* PtWZr6 (I4/mmm): HSE06 hybrid DFT formation enthalpy -0.18 eV/atom
* K2NaCl3 (I4/mmm): r2SCAN+D3(BJ) formation enthalpy -2.21 eV/atom
* SnBi2PbO6 (R3): DFT-LDA formation enthalpy -1.35 eV/atom
* ZrTiGe2As2 (P4mm): WC formation enthalpy -0.71 eV/atom
* YLaK2O4 (P2/m): SevenNet-0 (machine-learned potential) formation enthalpy -2.73 eV/atom
* KAg2YCl6 (R-3): TM formation enthalpy -1.57 eV/atom
* Al3Fe2Mn (P4/mmm): rev-vdW-DF2 formation enthalpy -0.33 eV/atom
* GaMnV (I4mm): SCAN+rVV10 formation enthalpy -0.19 eV/atom
* CdHg3Te4 (I-42m): GGA-PBEsol formation enthalpy -0.20 eV/atom
* TiHfNi (Fmmm): AM05 (remark: doubtful: it includes the strain energy of another functional's geometry) formation enthalpy -0.28 eV/atom
* AgAuMg2 (Fm-3m), started as Fm-3m: r2SCAN meta-GGA formation enthalpy -0.43 eV/atom
* Cu2BeBr4 (I-42m): r2SCAN meta-GGA formation enthalpy -0.79 eV/atom
* GaY2Sc3N6 (P-6m2): HSE06 hybrid DFT (remark: doubtful: it includes the strain energy of another functional's geometry) formation enthalpy -1.51 eV/atom
* In2AlB2As5 (Cm): GGA-PBEsol formation enthalpy 0.01 eV/atom
* kesterite-type ZnAg2GeSe4: rMS-RPBEl formation enthalpy -0.26 eV/atom
* Ni2MnPt6Fe3 (C2/m): optB86b-vdW (remark: not the ground state; doubtful: it includes the strain energy of another functional's geometry) formation enthalpy -0.19 eV/atom
* double perovskite MoMgBa2O6: WC formation enthalpy -2.72 eV/atom
* ThCs2I2Br4 (C2/m): PET-OMat-S (machine-learned potential) formation enthalpy -1.86 eV/atom
* Rb2SiP2 (Ibam): r2SCAN meta-GGA formation enthalpy -0.61 eV/atom
* Ta3N2 (R-3c): HSE06 hybrid DFT formation enthalpy -1.04 eV/atom
* CaPtAu2 (P4/mmm): rev-vdW-DF2 formation enthalpy -0.61 eV/atom
* In2HgSe2Te2 (C2): DFT-LDA (remark: doubtful: it includes the strain energy of another functional's geometry) formation enthalpy -0.32 eV/atom
* AlNi2Ca (R-3m): MS1 formation enthalpy -0.33 eV/atom
* Cu2SnGaP4 (I-4): GGA-PBEsol formation enthalpy -0.03 eV/atom